First-principles data

Crystal & Space group & System & Method & Remark & Result \\
\hline
F-covered monoclinic HfO$_{2}$($\bar{1}$11), 18.3 F atoms/nm² & - & ligand transfer F* + NbCl5 → Cl* + NbFCl4, which hands Cl to a top Hf atom (originally bonded to 5 F and 3 O), 1.31 nm² slab cell & ωB97M-V//r2SCAN+rVV10 & not checked against measurements; the starting site has a lower form; the surface is metastable, as it has a lower form & adsorption energy before reaction (negative if bound) -0.99 eV; reaction energy from the separated reactants to the adsorbed products, before desorption -1.02 eV; ΔE$_{rxn}$ (separated reactants → separated products, lowest-energy surface configuration found) 0.10 eV \\
beta-trisilicon tetranitride & - & substitutional H on the N site ($\mathrm{H_{N}}$), Wyckoff 2c, CN = 3 (Si), d$_{avg}$ = 1.73 Å & DD-RSH-CAM & a charge may not be stable; the carriers may be the host's own & lowest stable net charge -4 e \\
tetragonal (P42/nmc) ZrO2 with Y on 12.5% of the cation sites and compensating vacancies on 3.12% of the O sites & - & clamped to the polar phase's (001) plane at +2% biaxial strain, in its own lowest orientation, one quasi-random Zr28Y4O62 cell & r2SCAN+rVV10 & the tetragonal cell is distorted, and is tetragonal only on average & density 5.687 g/cc; effective polar-mode frequency 251 cm-1 \\
silanol-terminated SiO$_{2}$(101) in the α-cristobalite structure, α$_{OH}$ = 4.9 OH/nm² (single silanols only) & - & reaction O-AlMeCl* + NH3 → O-AlCl(NH2)* + CH4 (co-reactant's ligand exchange; following O-H* + AlMe2Cl → O-AlMeCl* + CH4; the grafted Al is bonded to one O and one OH of the surface), in-plane supercell area 1.63 nm² & ωB97M-V//r2SCAN+rVV10 & not checked against measurements & adsorption energy before reaction (negative if bound) -1.20 eV; reaction energy from separated reactants to separated products -0.82 eV; reaction energy from separated reactants to separated products, best site found -1.01 eV; reaction energy from separated reactants to adsorbed products, before desorption -0.99 eV; product desorption energy 0.18 eV \\
bare monoclinic ZrO2(-111) & - & reaction Zr(hfac)* + Hhfac(g) → Zr(hfac)2* + H* (on O) at a top Zr atom (originally bonded to 6 O), 1.33 nm² cell & ωB97M-V//r2SCAN+rVV10 & not checked against measurements; a state may be metastable & reaction energy for uptake of the ligand -2.43 eV \\
gallium mononitride (GaN) & P6$_{3}$mc, #186 & wurtzite-type, sheared along [0001] on (11$\bar{2}$0) with the remaining stresses relaxed to zero & DFT-PBEsol & the same calculation in r2SCAN missed its lab check; in r2SCAN an instability sets in before the peak & τ$_{ideal}$ (true shear stress, first peak) 26.1 GPa \\
Si(100)-(2×1), with one H on each dimer atom, then modified (added HCl: 2.5 per nm²) & - & recoil ejection of Cl from the surface, kick along the outward normal to the Cl atom, which has 1 Cl-Si bond to the surface and is outermost, 1.18 nm² cell at 0 K & PBEsol on r2SCAN geometries & the same calculation in r2SCAN missed its lab check on differences between elements' cohesive energies & neutral Cl removal energy at frozen geometry 4.78 eV \\
the gas-phase dissociative ionization e⁻ + Mg(NCO)2 → Mg(NCO) + NCO⁺ + 2 e⁻ & - & - & CCSD(T)//ωB97X-D3(BJ) & not checked against measurements & reaction threshold energy from thermochemistry at 0 K 16.50 eV \\
gaseous GeCl3I & - & name: trichloroiodogermane & B2GP-PLYP-D3(BJ)//ωB97X-D3(BJ) & not checked against measurements; probably a little low, as the bonds to iodine come out too short & electron affinity (vertical) 1.02 eV; anion VDE 3.31 eV \\
F-43m GaAs host with germanium incorporated at 1.56% of the arsenic lattice positions (3.4×10²⁰ cm⁻³) & - & without spin-orbit coupling, periodic arrangement of neutral dopant atoms, undoped bulk r2SCAN cell dimensions & LAK on r2SCAN geometries & the same calculation in HSE06 missed its lab check & doping-induced increase in optical bandgap 0.220 eV; hole conductivity effective mass 0.428 m0; unscreened free-carrier plasma energy 1.05 eV \\
6-atom W cluster on the Ti(0001) surface & - & unreacted with the surface & RPBE & the same calculation in r2SCAN+rVV10 missed its lab check; rests on an intact structure that is metastable against reacting with the surface; the slab's magnetism may be an artefact & energy of the heaped or upright form less the flat-lying form 0.40 eV \\
NbI$_{5}$ adsorbed on the Si-terminated NbSi$_{2}$(10$\bar{1}$2) surface & - & - & optB88-vdW//rev-vdW-DF2 & the same calculation in rev-vdW-DF2 missed its lab check; some starts fell apart, so it may be short-lived & binding energy to the surface (negative if bound) -3.32 eV; E$_{form}$ (ref. Nb(s), HI(g), H$_{2}$(g)) -6.94 eV \\
Si(CH3)2* fragmentation step giving SiCH3* + CH3* on an Co(0001) slab & - & - & rev-vdW-DF2 & not checked against measurements & ΔE of reaction with adsorbates at infinite separation -0.20 eV \\
cleavage of the Si–O bond in Si(CH$_{3}$)(OH)$_{2}$-OSi(OH)$_{3}$, a molecular model of low-k organosilicate glass, by the F⁻ ion in water & - & extra explicit waters: 3, etchant: 1 M, mechanism: associative & PBE0-D3(BJ)/SMD//B3LYP-D4 & this method missed its lab check; the change with temperature is unreliable & log₁₀(k$_{TST}$/s⁻¹) per bond (80 °C, [etchant] = 1 M) 1.5 \\
[W(OH)2(H2O)4]²⁺(aq) & - & octahedral, triplet & B3LYP-D4/C-PCM with no outer waters & - & length of the W–O(H) bond 1.910 Å; d$_{min}$(W–OH2) 2.140 Å; greatest tungsten–oxygen bond length to an aqua ligand 2.227 Å \\
amorphous In-Ga-Zn oxide (In:Ga:Zn = 1:3:6) & - & O atom (neighbours Ga at 1.85 Å (which has 4 O), Ga at 1.85 Å (4 O), Zn at 2.02 Å (3 O); 3.46 Å from the defect) at an O vacancy (charge 0; the missing O was bonded to 1 Ga and 2 Zn; nearest metals Ga at 1.5 Å, Zn at 1.6 Å, Zn at 2.6 Å, Ga at 2.9 Å and Zn at 3.7 Å), 1 eV broadening, energy scale calibrated to ZnO's measured peak & LAK with a full core hole on r2SCAN geometries & such values missed their lab check; a learned potential made the glass; includes a lasting rearrangement of the glass & O K-edge absorption threshold (taken at a cross-section of 0.25 Mb) 532.30 eV; center of gravity of the O K-edge absorption from 528 to 548 eV 538.77 eV; oxygen K-edge absorption peak energy (1st of 3 peaks) 534.5 eV; position of the 2nd of 3 oxygen K-edge absorption peaks 537.3 eV; photon energy at the 3rd of 3 O K-edge absorption maxima 547.1 eV \\
aqueous-phase [Cu(HO$_{2}$)(OH)(H$_{2}$O)$_{3}$] & - & square pyramidal, doublet, ligand bound by 1 O, protonated at O; ligand, in any protonation state: peroxide & B3LYP-D4/C-PCM with 12 explicit outer waters & - & average Cu–O(ligand) bond length 1.971 Å; mean Cu–O(hydroxo) distance 1.929 Å; mean bond length ⟨Cu–O$_{w}$⟩ 2.184 Å; count of donated hydrogen bonds to outer-sphere water 7; number of H-bonds accepted from outer-shell waters 6 \\
PtBr$_{2}$(CO) → PtBr(CO) + Br (gas phase) & - & - & r2SCAN-D4//ωB97X-D3(BJ) & not checked against measurements; includes a large, rough spin-orbit shift & energy required to break the bond at T = 0 K 2.47 eV \\
CH$_{3}$CHNCH$_{3}$ adsorbed on the Al/Ir termination of IrAl(110) & - & - & rev-vdW-DF2 & this method missed its lab check on binding energies & ΔG$_{ads}$ (harmonic approximation, 200 °C, 10 Pa) -0.02 eV; ΔG$_{ads}$ (harmonic approximation, 300 °C, 10 Pa) 0.28 eV; ΔG$_{ads}$ (harmonic approximation, 400 °C, 10 Pa) 0.57 eV \\
interstitial H in amorphous Ga2O3 & - & 180-atom sample no. 4, Fermi level at the conduction band minimum, against ½H2 & DD-PBE0 & a learned potential made the glass; not checked against measurements; includes a lasting rearrangement of the glass & minimum formation energy across sites in the -1 charge state (O–H configuration with two electrons trapped nearby) -0.73 eV \\
a free-standing (100) film of 6 cation layers cut from cubic (fluorite, Fm-3m) CeO2 & - & with 4 H2O taken up on each face per 29 Å² cell & HSE06 on r2SCAN+rVV10 geometries & not checked against measurements; some molecules are loosely bound and turn easily; sensitive to the arrangement of H & absolute vacuum-level difference between the two surfaces 0.00 eV; ΔIP vs. bare film (bulk VBM reference, mean of both surfaces) -0.22 eV \\
a shorted capacitor of polar (Pca21) Hf0.5Zr0.5O2 (111) between Ru(0001) electrodes & - & 6 cation planes thick, ordered alloy, hcp Ru strained to fit the film, abrupt single-domain model, polarization counted from cubic fluorite, polarized from bottom to top, with one O vacancy just under cation plane 3 from the bottom (by its place in the cubic fluorite), on a site that is threefold in the bulk, one per 45 Å², neutral cell & RPBE on r2SCAN+rVV10 geometries & not checked against measurements; includes a change in the film far from the defect & formation energy of a vacancy with respect to O$_{2}$ at 0 K, without correction 5.46 eV \\
amorphous Ta$_{2}$O$_{5}$ with 4.7 OH per 100 Å² of surface & - & reaction O-[C3H9Si]* + HfCl4 → O-HfCl3* + [C3H9Si]Cl at a full inhibitor layer of (dimethylamino)trimethylsilane (bound by SiMe3(NMe2) + H* → SiC3H9* + C2H7N; 3.9 per nm²), in-plane cell area 1.27 nm², pressure of the gas 10 Pa & transition-state theory on r2SCAN+rVV10 & not checked against measurements; a higher saddle may lie on the way; one patch of a glass that a learned potential made; the slab has a lower form; with estimated vibrations & Arrhenius activation energy of the reaction from the adsorbed state at 250 °C 2.43 eV; log10 of the pre-exponential factor for the reaction from the adsorbed state in s⁻¹ at 250 °C 12.1; log10 of the rate constant from the adsorbed state in s⁻¹ at 250 °C -11.3; log10 of the back-reaction rate constant in s⁻¹ at 250 °C -0.7; log10 of the probability of reaction per gas-surface collision at 250 °C -24.9 \\
copper (Cu) & Fm$\bar{3}$m, #225 & pair of substitutional zirconium (replacing copper) and interstitial hydrogen atoms, 2.07 Å pair in a 108-site cell, 4 host atoms common to both first shells, H–Cu coordination number 5 & RPBE on rescaled r2SCAN geometries & not checked against measurements & binding energy of the complex (positive if association is favoured) 0.090 eV \\